First-principles data

At the r2SCAN meta-GGA level, Nb4AlC2 (Cmcm) shows a 4d orbital population per Nb atom (occupied states) of 4.1, a normalized first moment of the occupied Nb 4d projected density of states about EF of -2.97 eV, a 3p orbital population per Al atom (occupied states) of 2.2, a normalized first moment of the occupied Al 3p projected density of states about EF of -2.79 eV, a 2p orbital population per C atom (occupied states) of 3.2 and a normalized first moment of the occupied C 2p projected density of states about EF of -4.28 eV. At the r2SCAN meta-GGA level, Pt8WZn2 (C2/m) shows a ΔHf of -0.34 eV per atom. At the r2SCAN meta-GGA level, IrMgNiTi (F-43m) shows an absorptive part of the interband relative permittivity at 0.5 eV of 53, an absorptive part of the interband relative permittivity at 0.75 eV of 38, an absorptive part of the interband relative permittivity at 1 eV of 36, an absorptive part of the interband relative permittivity at 1.25 eV of 23, an absorptive part of the interband relative permittivity at 1.5 eV of 19 and an absorptive part of the interband relative permittivity at 2 eV of 17. According to r2SCAN meta-GGA, Al11CaRh (C2/m) has a second-order elastic constant C44 of 43.1 GPa, a second-order elastic constant C55 of 44.7 GPa, a second-order elastic constant C66 of 52.0 GPa, a second-order elastic constant C15 of 1.1 GPa, a second-order elastic constant C25 of -9.2 GPa and a second-order elastic constant C35 of 1.5 GPa. At the r2SCAN shifted to the HSE06 gap level, ordered In0.5Ga0.5F2 (C2/c) shows a n∞ of 1.76, an ε∞ of 3.09, a real part of the complex refractive index at 589 nm of 1.82, a long-wavelength refractive-index anisotropy of 0.106, a 589 nm birefringence of 0.145 and a constringence of 16. According to r2SCAN meta-GGA, ZrCuAs2 (P4/nmm) has an unscreened Drude plasma frequency ħω_p of 4.44 eV, a lowest of the three principal unscreened plasma energies of 2.48 eV, a lowest plasmon energy of 18.41 eV, an absorptance averaged over the solar spectrum in the opaque limit of 44 %, a visible light transmission (VLT) through a 10 nm film of 22 % and a width of the photon-energy range with hyperbolic dispersion of 0.00 eV. According to r2SCAN+rVV10, Cl6InTl5 (C2/m) has an atomic volume of 32.1 Å³ per atom. According to r2SCAN meta-GGA, CuHf5Zn4 (P4/mmm) has a calculated Eg^SOC of 0.00 eV. According to r2SCAN meta-GGA, As3CoMn3Ru2 (Amm2) has a second-order elastic constant C11 of 219 GPa, a second-order elastic constant C12 of 114 GPa, a second-order elastic constant C13 of 122 GPa, a second-order elastic constant C22 of 272 GPa, a second-order elastic constant C23 of 94.9 GPa and a second-order elastic constant C33 of 220 GPa. According to r2SCAN+rVV10, Cr2Se6Tl2U (C2/m) has a 6s orbital population per Tl atom (occupied states) of 1.9, a centre of gravity of the occupied Tl 6s states with respect to the top of the valence band of -5.22 eV, a 6p orbital population per Tl atom (occupied states) of 1.0, a 3d orbital population per Cr atom (occupied states) of 4.7, a centre of gravity of the occupied Cr 3d states with respect to the top of the valence band of -2.51 eV and a 6d orbital population per U atom (occupied states) of 2.4. At the HSE06 hybrid DFT level, Rb4KAg3F12 (I4/mmm) shows a calculated band gap of 1.27 eV. According to r2SCAN meta-GGA, CuGa2Sr8 (C2/m) has a DOS at the Fermi level of 0.57 per eV per atom. According to r2SCAN meta-GGA, EuNa3O8P2 (C2/m) has an average atomic basin volume of sodium from Bader analysis of 8.4 Å^3, an average atomic basin volume of europium from Bader analysis of 15.4 Å^3, an average atomic basin volume of phosphorus from Bader analysis of 2.8 Å^3 and an average atomic basin volume of oxygen from Bader analysis of 15.8 Å^3. At the r2SCAN+rVV10 level, AgCuSnTe3 (P21/m) shows a 5p orbital population per Sn atom (occupied states) of 2.1, a 5s orbital population per Te atom (occupied states) of 1.8, a normalized first moment of the occupied Te 5s projected density of states about EF of -11.39 eV, a 5p orbital population per Te atom (occupied states) of 4.4 and a normalized first moment of the occupied Te 5p projected density of states about EF of -2.96 eV. At the r2SCAN meta-GGA level, MgNbPd6 (P4/mmm) shows an absorptive part of the interband relative permittivity at 3 eV of 20 and an absorptive part of the interband relative permittivity at 5 eV of 7.0. At the r2SCAN meta-GGA level, Ca2ZnIn2 (C2/m) shows a width of the photon-energy range with hyperbolic dispersion of 0.00 eV and an average interband ε₂ between 800 and 2500 nm of 28.